Calculated properties

Conduction-band electrons in natroxalate (sodium oxalate) was studied in HSE06 + spin-orbit coupling, where its S at carrier concentration 1e+18 cm⁻³ and T = 300 K equals -619 μV K⁻¹, its S at carrier concentration 1e+19 cm⁻³ and T = 300 K equals -422 μV K⁻¹, its S at carrier concentration 1e+20 cm⁻³ and T = 300 K equals -230 μV K⁻¹ and its S at carrier concentration 1e+21 cm⁻³ and T = 300 K equals -74 μV K⁻¹.

Within HSE06 + spin-orbit coupling, conduction-band electrons in C18H12N6O4Zn (space group C2) (remark: The electrons are so heavy that they may hop rather than move in bands, which the calculation assumes) is found to have a S at carrier concentration 1e+18 cm⁻³ and T = 300 K of -697 μV K⁻¹, a S at carrier concentration 1e+19 cm⁻³ and T = 300 K of -499 μV K⁻¹, a S at carrier concentration 1e+20 cm⁻³ and T = 300 K of -301 μV K⁻¹ and a S at carrier concentration 1e+21 cm⁻³ and T = 300 K of -100 μV K⁻¹.

Free holes in AgPdRhO4 (space group Imma) was studied in r2SCAN + spin-orbit coupling (remark: The undoped crystal's own electrons and holes change the coefficient by 10 μV/K or more up to 10¹⁸ per cm³ at 300 K, up to 10²⁰ at 600 K and up to 10²¹ at 900 K, and the second set's often at heavier doping and lower temperature too. Those values, of which some even have their sign reversed, hang on the gap, and on giving electrons and holes the same relaxation time. r2SCAN usually makes a gap too narrow. HSE06 gives these bands a gap of 1.21 eV), where its S at carrier concentration 1e+18 cm⁻³ and T = 300 K equals 350 μV K⁻¹, its S at carrier concentration 1e+19 cm⁻³ and T = 300 K equals 469 μV K⁻¹, its S at carrier concentration 1e+20 cm⁻³ and T = 300 K equals 279 μV K⁻¹ and its S at carrier concentration 1e+21 cm⁻³ and T = 300 K equals 114 μV K⁻¹.

Within r2SCAN + spin-orbit coupling, conduction-band electrons in Pt5GaP (space group P4/mmm) (remark: The undoped crystal's own electrons and holes change the coefficient by 10 μV/K or more up to 10²¹ per cm³ at 300 K, up to 10²¹ at 600 K and up to 10²¹ at 900 K, and the second set's often at heavier doping and lower temperature too. Those values hang on the overlap, and on giving electrons and holes the same relaxation time. r2SCAN can close a real gap. HSE06 gives these bands no gap) is found to have a S at carrier concentration 1e+18 cm⁻³ and T = 300 K of 0 μV K⁻¹, a S at carrier concentration 1e+19 cm⁻³ and T = 300 K of 0 μV K⁻¹, a S at carrier concentration 1e+20 cm⁻³ and T = 300 K of 0 μV K⁻¹ and a S at carrier concentration 1e+21 cm⁻³ and T = 300 K of -6 μV K⁻¹.

Within r2SCAN + spin-orbit coupling, free holes in strontium stannate (space group Imma) is found to have a S at carrier concentration 1e+18 cm⁻³ and T = 300 K of 704 μV K⁻¹, a S at carrier concentration 1e+19 cm⁻³ and T = 300 K of 506 μV K⁻¹, a S at carrier concentration 1e+20 cm⁻³ and T = 300 K of 310 μV K⁻¹ and a S at carrier concentration 1e+21 cm⁻³ and T = 300 K of 129 μV K⁻¹.

Conduction-band electrons in AgMgGaSe3 (space group Cm) was studied in r2SCAN + spin-orbit coupling (remark: The undoped crystal's own electrons and holes change the coefficient by 10 μV/K or more up to 10¹⁸ per cm³ at 900 K, and the second set's often at heavier doping and lower temperature too. Those values hang on the gap, and on giving electrons and holes the same relaxation time. r2SCAN usually makes a gap too narrow. HSE06 gives these bands a gap of 1.30 eV), where its S at carrier concentration 1e+18 cm⁻³ and T = 300 K equals -259 μV K⁻¹, its S at carrier concentration 1e+19 cm⁻³ and T = 300 K equals -99 μV K⁻¹ and its S at carrier concentration 1e+20 cm⁻³ and T = 300 K equals -29 μV K⁻¹.

Within HSE06 + spin-orbit coupling, conduction-band electrons in ordered Sn0.5Ge0.5Te (space group R3m) is found to have a S at carrier concentration 1e+18 cm⁻³ and T = 300 K of -82 μV K⁻¹, a S at carrier concentration 1e+19 cm⁻³ and T = 300 K of -195 μV K⁻¹, a S at carrier concentration 1e+20 cm⁻³ and T = 300 K of -122 μV K⁻¹ and a S at carrier concentration 1e+21 cm⁻³ and T = 300 K of -39 μV K⁻¹.

Conduction-band electrons in rock-salt tin monoselenide was studied in HSE06 + spin-orbit coupling, where its S at carrier concentration 1e+18 cm⁻³ and T = 300 K equals -300 μV K⁻¹, its S at carrier concentration 1e+19 cm⁻³ and T = 300 K equals -259 μV K⁻¹, its S at carrier concentration 1e+20 cm⁻³ and T = 300 K equals -87 μV K⁻¹ and its S at carrier concentration 1e+21 cm⁻³ and T = 300 K equals -25 μV K⁻¹.

Within HSE06 + spin-orbit coupling, conduction-band electrons in BiInS3 (space group P2_1/m) is found to have a S at carrier concentration 1e+18 cm⁻³ and T = 300 K of -393 μV K⁻¹, a S at carrier concentration 1e+19 cm⁻³ and T = 300 K of -205 μV K⁻¹, a S at carrier concentration 1e+20 cm⁻³ and T = 300 K of -74 μV K⁻¹ and a S at carrier concentration 1e+21 cm⁻³ and T = 300 K of -16 μV K⁻¹.

Conduction-band electrons in SrMgBiF (space group P4/nmm) was studied in r2SCAN + spin-orbit coupling (remark: The undoped crystal's own electrons and holes change the coefficient by 10 μV/K or more up to 10¹⁸ per cm³ at 900 K, and the second set's often at heavier doping and lower temperature too. Those values hang on the gap, and on giving electrons and holes the same relaxation time. r2SCAN usually makes a gap too narrow. HSE06 gives these bands a gap of 0.78 eV), where its S at carrier concentration 1e+18 cm⁻³ and T = 300 K equals -359 μV K⁻¹, its S at carrier concentration 1e+19 cm⁻³ and T = 300 K equals -175 μV K⁻¹, its S at carrier concentration 1e+20 cm⁻³ and T = 300 K equals -82 μV K⁻¹ and its S at carrier concentration 1e+21 cm⁻³ and T = 300 K equals -33 μV K⁻¹.

Conduction-band electrons in Na3AuO2 (space group P4_2/mnm) was studied in r2SCAN + spin-orbit coupling, where its S at carrier concentration 1e+18 cm⁻³ and T = 300 K equals -534 μV K⁻¹, its S at carrier concentration 1e+19 cm⁻³ and T = 300 K equals -338 μV K⁻¹, its S at carrier concentration 1e+20 cm⁻³ and T = 300 K equals -159 μV K⁻¹ and its S at carrier concentration 1e+21 cm⁻³ and T = 300 K equals -69 μV K⁻¹.

Within r2SCAN + spin-orbit coupling, free holes in TlScSe2 (space group R-3m) (remark: The undoped crystal's own electrons and holes change the coefficient by 10 μV/K or more up to 10¹⁸ per cm³ at 900 K, and the second set's often at heavier doping and lower temperature too. Those values hang on the gap, and on giving electrons and holes the same relaxation time. r2SCAN usually makes a gap too narrow. HSE06 gives these bands a gap of 0.88 eV) is found to have a S at carrier concentration 1e+18 cm⁻³ and T = 300 K of 340 μV K⁻¹, a S at carrier concentration 1e+19 cm⁻³ and T = 300 K of 157 μV K⁻¹ and a S at carrier concentration 1e+20 cm⁻³ and T = 300 K of 45 μV K⁻¹.

Within r2SCAN + spin-orbit coupling, free holes in HgGeS (space group P3m1) (remark: The undoped crystal's own electrons and holes change the coefficient by 10 μV/K or more up to 10¹⁸ per cm³ at 600 K and up to 10¹⁹ at 900 K, and the second set's often at heavier doping and lower temperature too. Those values hang on the gap, and on giving electrons and holes the same relaxation time. r2SCAN usually makes a gap too narrow. HSE06 gives these bands a gap of 0.94 eV) is found to have a S at carrier concentration 1e+18 cm⁻³ and T = 300 K of 576 μV K⁻¹, a S at carrier concentration 1e+19 cm⁻³ and T = 300 K of 378 μV K⁻¹, a S at carrier concentration 1e+20 cm⁻³ and T = 300 K of 182 μV K⁻¹ and a S at carrier concentration 1e+21 cm⁻³ and T = 300 K of 56 μV K⁻¹.

Free holes in clinopyroxene CaMgGe2O6 was studied in HSE06 + spin-orbit coupling, where its S at carrier concentration 1e+18 cm⁻³ and T = 300 K equals 657 μV K⁻¹, its S at carrier concentration 1e+19 cm⁻³ and T = 300 K equals 459 μV K⁻¹, its S at carrier concentration 1e+20 cm⁻³ and T = 300 K equals 267 μV K⁻¹ and its S at carrier concentration 1e+21 cm⁻³ and T = 300 K equals 111 μV K⁻¹.

Holes in CaMoN3 (space group C2/m) was studied in HSE06 + spin-orbit coupling, where its S at carrier concentration 1e+18 cm⁻³ and T = 300 K equals 784 μV K⁻¹, its S at carrier concentration 1e+19 cm⁻³ and T = 300 K equals 585 μV K⁻¹, its S at carrier concentration 1e+20 cm⁻³ and T = 300 K equals 387 μV K⁻¹ and its S at carrier concentration 1e+21 cm⁻³ and T = 300 K equals 186 μV K⁻¹.

Free holes in Rb3IO5 (space group Cmcm) was studied in HSE06 + spin-orbit coupling (remark: The holes are so heavy that they may hop rather than move in bands, which the calculation assumes), where its S at carrier concentration 1e+18 cm⁻³ and T = 300 K equals 762 μV K⁻¹, its S at carrier concentration 1e+19 cm⁻³ and T = 300 K equals 564 μV K⁻¹, its S at carrier concentration 1e+20 cm⁻³ and T = 300 K equals 366 μV K⁻¹ and its S at carrier concentration 1e+21 cm⁻³ and T = 300 K equals 174 μV K⁻¹.

Within HSE06 + spin-orbit coupling, holes in ScPtP (space group Pnma) is found to have a S at carrier concentration 1e+18 cm⁻³ and T = 300 K of -7 μV K⁻¹, a S at carrier concentration 1e+19 cm⁻³ and T = 300 K of -7 μV K⁻¹, a S at carrier concentration 1e+20 cm⁻³ and T = 300 K of -1 μV K⁻¹ and a S at carrier concentration 1e+21 cm⁻³ and T = 300 K of 16 μV K⁻¹.

Conduction-band electrons in Mg3TeSe2 (space group Cc) was studied in r2SCAN + spin-orbit coupling, where its S at carrier concentration 1e+18 cm⁻³ and T = 300 K equals -295 μV K⁻¹, its S at carrier concentration 1e+19 cm⁻³ and T = 300 K equals -122 μV K⁻¹ and its S at carrier concentration 1e+20 cm⁻³ and T = 300 K equals -53 μV K⁻¹.

Electrons in Ba3TiS5 (space group I4/mcm) was studied in HSE06 + spin-orbit coupling, where its S at carrier concentration 1e+18 cm⁻³ and T = 300 K equals -580 μV K⁻¹, its S at carrier concentration 1e+19 cm⁻³ and T = 300 K equals -383 μV K⁻¹, its S at carrier concentration 1e+20 cm⁻³ and T = 300 K equals -204 μV K⁻¹ and its S at carrier concentration 1e+21 cm⁻³ and T = 300 K equals -71 μV K⁻¹.

Conduction-band electrons in SrHfV2O8 (space group C2/m) was studied in HSE06 + spin-orbit coupling, where its S at carrier concentration 1e+18 cm⁻³ and T = 300 K equals -536 μV K⁻¹, its S at carrier concentration 1e+19 cm⁻³ and T = 300 K equals -340 μV K⁻¹, its S at carrier concentration 1e+20 cm⁻³ and T = 300 K equals -160 μV K⁻¹ and its S at carrier concentration 1e+21 cm⁻³ and T = 300 K equals -36 μV K⁻¹.

Free holes in CuTaO3 (space group R-3) was studied in r2SCAN + spin-orbit coupling (remark: The undoped crystal's own electrons and holes change the coefficient by 10 μV/K or more up to 10¹⁸ per cm³ at 900 K, and the second set's often at heavier doping and lower temperature too. Those values hang on the gap, and on giving electrons and holes the same relaxation time. r2SCAN usually makes a gap too narrow. HSE06 gives these bands a gap of 2.93 eV; The holes are so heavy that they may hop rather than move in bands, which the calculation assumes), where its S at carrier concentration 1e+18 cm⁻³ and T = 300 K equals 857 μV K⁻¹, its S at carrier concentration 1e+19 cm⁻³ and T = 300 K equals 659 μV K⁻¹, its S at carrier concentration 1e+20 cm⁻³ and T = 300 K equals 460 μV K⁻¹ and its S at carrier concentration 1e+21 cm⁻³ and T = 300 K equals 262 μV K⁻¹.

Free holes in K2Ag4S3 (space group C2/m) was studied in r2SCAN + spin-orbit coupling (remark: The undoped crystal's own electrons and holes change the coefficient by 10 μV/K or more up to 10¹⁹ per cm³ at 600 K and up to 10¹⁹ at 900 K, and the second set's often at heavier doping and lower temperature too. Those values hang on the gap, and on giving electrons and holes the same relaxation time. r2SCAN usually makes a gap too narrow. HSE06 gives these bands a gap of 0.88 eV), where its S at carrier concentration 1e+18 cm⁻³ and T = 300 K equals 479 μV K⁻¹, its S at carrier concentration 1e+19 cm⁻³ and T = 300 K equals 285 μV K⁻¹, its S at carrier concentration 1e+20 cm⁻³ and T = 300 K equals 118 μV K⁻¹ and its S at carrier concentration 1e+21 cm⁻³ and T = 300 K equals 28 μV K⁻¹.

Within HSE06 + spin-orbit coupling, conduction-band electrons in CuGaTeS (space group Cc) is found to have a S at carrier concentration 1e+18 cm⁻³ and T = 300 K of -254 μV K⁻¹, a S at carrier concentration 1e+19 cm⁻³ and T = 300 K of -95 μV K⁻¹ and a S at carrier concentration 1e+20 cm⁻³ and T = 300 K of -49 μV K⁻¹.

Conduction-band electrons in BeCN2 (space group I-42d) was studied in HSE06 + spin-orbit coupling, where its S at carrier concentration 1e+18 cm⁻³ and T = 300 K equals -542 μV K⁻¹, its S at carrier concentration 1e+19 cm⁻³ and T = 300 K equals -346 μV K⁻¹, its S at carrier concentration 1e+20 cm⁻³ and T = 300 K equals -163 μV K⁻¹ and its S at carrier concentration 1e+21 cm⁻³ and T = 300 K equals -55 μV K⁻¹.

Within r2SCAN + spin-orbit coupling, conduction-band electrons in C3H4AgN3 (space group Pna2_1) is found to have a S at carrier concentration 1e+18 cm⁻³ and T = 300 K of -537 μV K⁻¹, a S at carrier concentration 1e+19 cm⁻³ and T = 300 K of -341 μV K⁻¹, a S at carrier concentration 1e+20 cm⁻³ and T = 300 K of -166 μV K⁻¹ and a S at carrier concentration 1e+21 cm⁻³ and T = 300 K of -83 μV K⁻¹.

Within HSE06 + spin-orbit coupling, free holes in alpha-strontium metasilicate (remark: The holes are so heavy that they may hop rather than move in bands, which the calculation assumes) is found to have a S at carrier concentration 1e+18 cm⁻³ and T = 300 K of 760 μV K⁻¹, a S at carrier concentration 1e+19 cm⁻³ and T = 300 K of 562 μV K⁻¹, a S at carrier concentration 1e+20 cm⁻³ and T = 300 K of 363 μV K⁻¹ and a S at carrier concentration 1e+21 cm⁻³ and T = 300 K of 164 μV K⁻¹.

Within HSE06 + spin-orbit coupling, free holes in ordered Ba0.5Sr0.5Te2 (space group P4/nbm) is found to have a S at carrier concentration 1e+18 cm⁻³ and T = 300 K of 402 μV K⁻¹, a S at carrier concentration 1e+19 cm⁻³ and T = 300 K of 212 μV K⁻¹ and a S at carrier concentration 1e+20 cm⁻³ and T = 300 K of 71 μV K⁻¹.

Within HSE06 + spin-orbit coupling, holes in CaSc2TiO6 (space group R3) is found to have a S at carrier concentration 1e+18 cm⁻³ and T = 300 K of 731 μV K⁻¹, a S at carrier concentration 1e+19 cm⁻³ and T = 300 K of 533 μV K⁻¹, a S at carrier concentration 1e+20 cm⁻³ and T = 300 K of 337 μV K⁻¹ and a S at carrier concentration 1e+21 cm⁻³ and T = 300 K of 156 μV K⁻¹.

Within r2SCAN + spin-orbit coupling, conduction-band electrons in Zn3WN4 (space group Pmn2_1) is found to have a S at carrier concentration 1e+18 cm⁻³ and T = 300 K of -639 μV K⁻¹, a S at carrier concentration 1e+19 cm⁻³ and T = 300 K of -443 μV K⁻¹, a S at carrier concentration 1e+20 cm⁻³ and T = 300 K of -261 μV K⁻¹ and a S at carrier concentration 1e+21 cm⁻³ and T = 300 K of -115 μV K⁻¹.

Conduction-band electrons in slaked lime-II was studied in r2SCAN + spin-orbit coupling, where its S at carrier concentration 1e+18 cm⁻³ and T = 300 K equals -402 μV K⁻¹, its S at carrier concentration 1e+19 cm⁻³ and T = 300 K equals -212 μV K⁻¹ and its S at carrier concentration 1e+20 cm⁻³ and T = 300 K equals -68 μV K⁻¹.

Within r2SCAN + spin-orbit coupling, free holes in LiSr3NbO6 (space group R-3c) is found to have a S at carrier concentration 1e+18 cm⁻³ and T = 300 K of 725 μV K⁻¹, a S at carrier concentration 1e+19 cm⁻³ and T = 300 K of 527 μV K⁻¹, a S at carrier concentration 1e+20 cm⁻³ and T = 300 K of 330 μV K⁻¹ and a S at carrier concentration 1e+21 cm⁻³ and T = 300 K of 146 μV K⁻¹.

Within HSE06 + spin-orbit coupling, free holes in ordered Ba0.25Sr0.75BiO3 (space group P1) is found to have a S at carrier concentration 1e+18 cm⁻³ and T = 300 K of 601 μV K⁻¹, a S at carrier concentration 1e+19 cm⁻³ and T = 300 K of 404 μV K⁻¹, a S at carrier concentration 1e+20 cm⁻³ and T = 300 K of 216 μV K⁻¹ and a S at carrier concentration 1e+21 cm⁻³ and T = 300 K of 77 μV K⁻¹.